At the ωB97X-D3(BJ) level, the gas-phase protolysis TaI5 + HCl → TaClI4 + HI shows a r(Ta–I) of the reacting bond in the first reactant of 2.61 Å, a Mayer bond order of the reacting Ta-I bond in the first reactant of 1.26, a Hirshfeld charge of Ta in the first reactant of 0.34 e, a r(H-Cl) for the reacting bond of reactant 2 of 1.28 Å and a Mayer bond order (MBO) of the reactive H–Cl bond in the second reactant of 0.99.
According to ωB97X-D3(BJ), the pre-reactive complex for gas-phase ligand exchange between TaI5 and Al(C2H5)3 to form Ta(C2H5)I4 and Al(C2H5)2I (singlet) has a scissile Ta–I bond distance of 2.76 Å, a Ta-I Mayer bond order (bond broken by the reaction) of 0.95, a scissile Al–C bond distance of 2.00 Å, an Al-C Mayer bond order (bond broken by the reaction) of 0.86, a distance between the Ta and C atoms that become bonded in the reaction of 2.77 Å and a bond order (Mayer) of the Ta–C bond formed on going from reactants to products of 0.31.
According to ωB97X-D3(BJ), the pre-reactive complex for gas-phase ligand exchange between TaI5 and AlCl3 to form TaClI4 and AlCl2I (singlet) has a scissile Ta–I bond distance of 2.81 Å, a Ta-I Mayer bond order (bond broken by the reaction) of 0.77, a scissile Al–Cl bond distance of 2.11 Å, an Al-Cl Mayer bond order (bond broken by the reaction) of 1.11, a distance between the Ta and Cl atoms that become bonded in the reaction of 4.32 Å and a bond order (Mayer) of the Ta–Cl bond formed on going from reactants to products of 0.03.
According to ωB97X-D3(BJ), the transition state of the gas-phase ligand exchange TaI5 + SiH2Cl2 → TaClI4 + SiH2ClI (singlet path) has a length of the Ta-I bond being cleaved of 2.80 Å, a MBO(Ta–I) for the breaking bond of 0.76, a length of the Si-Cl bond being cleaved of 2.28 Å, a MBO(Si–Cl) for the breaking bond of 0.71, a distance between the Ta and Cl atoms of the bond being made of 2.59 Å and a MBO(Ta···Cl) for the bond being formed of 0.54.
At the ωB97X-D3(BJ) level, the gas-phase ligand-exchange reaction TaI5 + AlH(CH3)2 → TaHI4 + Al(CH3)2I shows a r(Ta–I) of the reacting bond in the first reactant of 2.61 Å, a Mayer bond order of the reacting Ta-I bond in the first reactant of 1.26, a Hirshfeld charge of Ta in the first reactant of 0.34 e, a r(Al-H) for the reacting bond of reactant 2 of 1.59 Å, a Mayer bond order (MBO) of the reactive Al–H bond in the second reactant of 0.94 and a Hirshfeld atomic charge q(Al) in the second reactant of 0.55 e.
At the ωB97X-D3(BJ) level, the reactant complex of the gas-phase protolysis TaI5 + N2H4 → Ta(NH2NH)I4 + HI (singlet) shows a scissile Ta–I bond distance of 2.70 Å, a Ta-I Mayer bond order (bond broken by the reaction) of 1.09, a scissile H–N bond distance of 1.01 Å, a H-N Mayer bond order (bond broken by the reaction) of 0.92, a distance between the Ta and N atoms that become bonded in the reaction of 2.26 Å and a bond order (Mayer) of the Ta–N bond formed on going from reactants to products of 0.95.
At the ωB97X-D3(BJ) level, the first-order saddle point along the gas-phase silylation pathway from TaI5 + SiH4 to Ta(SiH3)I4 + HI (singlet path) shows a length of the Ta-I bond being cleaved of 3.66 Å, a MBO(Ta–I) for the breaking bond of 0.25, a length of the H-Si bond being cleaved of 2.14 Å, a MBO(H–Si) for the breaking bond of 0.06, a distance between the Ta and Si atoms of the bond being made of 2.64 Å and a MBO(Ta···Si) for the bond being formed of 0.90.